Simulation summary

reaction H2O* + O* → 2 OH* on Al/Rh-terminated RhAl(110) precovered with 8.9 O per nm², 1.01 nm² of surface per periodic cell; rev-vdW-DF2 (remark: this method missed its lab check on clean surfaces' barriers; the surface itself rearranges; the layer rearranges into a higher form than its reference, and a lower one may exist; may include a further rebuilding of the surface); energy barrier measured from the isolated adsorbed reactants: 0.32 eV; transition-state energy relative to the separately adsorbed products: 0.87 eV; difference in gas-referenced transition-state energy between the covered and clean surfaces (covered − clean): -0.34 eV
reaction of adsorbed cyclo[CH(O)CHCHCH2CHCH] with adsorbed O to adsorbed cyclo[CH(O)CHCHCHCHCH] and OH on Rh(100); RPBE//rev-vdW-DF2; energy barrier measured from the isolated adsorbed reactants: 0.98 eV
Co(CH2CHCH2)(CO)3* + H* → Co(CO)3* + CH3CHCH2* on Co(0001); rev-vdW-DF2 (remark: this method missed its lab check; a ligand is bound by another atom than usual); energy barrier measured from the isolated adsorbed reactants: 1.13 eV
the reaction Ir(acac)2* + H* → Ir(acac)* + Hacac* on Ir(100), Hacac: acetylacetone (enol), acac: acetylacetonate; rev-vdW-DF2 (remark: this method missed its lab check; the saddle is only one stage's, and another may be higher; the barrier may be far too high, as the path may not begin at the reactant's lowest pose; DFT didn't follow the whole path; the saddle is mainly another motion than the bond's breaking); energy barrier measured from the isolated adsorbed reactants: 1.96 eV
the reaction MoO2Br2* + Si* → MoO2Br* + SiBr* on Mo(321) precovered with 5.4 Si per nm², 1.11 nm² cell; optB88-vdW//rev-vdW-DF2 (remark: the same calculation in rev-vdW-DF2 missed its lab check on clean surfaces' barriers; it may split as it lands); energy barrier measured from the isolated adsorbed reactants: 0.71 eV
the reaction CH2C(O)CHC(O)O* + O* → CHC(O)CHC(O)O* + OH* on Pt(111); RPBE//rev-vdW-DF2; energy barrier measured from the isolated adsorbed reactants: 1.61 eV
TiF4* + Si* → TiF3* + SiF* on the Si/Ti-terminated Ti5Si3(0001) surface; RPBE//rev-vdW-DF2 (remark: the program warned about an electronic state; a lower path, on which other bonds change too, may exist); energy barrier measured from the isolated adsorbed reactants: 1.29 eV
the reaction RuH2* + H* → RuH* + H2* on Al/Ru-terminated RuAl(110); rev-vdW-DF2 (remark: this method missed its lab check; probably too high; only an estimate, as no saddle converged); energy barrier measured from the isolated adsorbed reactants: 1.55 eV